At the hybrid DFT (HSE06) level, barium strontium tin telluride (Ba3SrSn2Te6) (space group Cm, monoclinic) shows a calculated VBM–CBM gap of 1.93 eV. At the rev-vdW-DF2 level, YCo2SiSb (space group I4mm, tetragonal) shows a volume per atom of 16.7 Å³/atom.